| crystal | symmetry | theory | result |
|---|---|---|---|
| Pb3Y2Sn3S12 | Pmc2_1 | DFT-r2SCAN | formation energy per atom -1.02 eV/atom |
| K3Br2Cl | P-3m1 | r2SCAN+rVV10 | mean K Bader volume 21.7 Å^3; mean Br Bader volume 47.2 Å^3; mean Cl Bader volume 40.4 Å^3 |